DFT results

crystal & symmetry & system & method & minimum optical phonon frequency ω$_{min}$ at the Γ point (imaginary modes negative) [cm⁻¹] \\
\hline
C$_{30}$H$_{10}$F$_6$N$_2$O$_4$S$_2$ & P2$_1$/c & at a pressure of 2 GPa & r²SCAN+D3(BJ) & 43.26 \\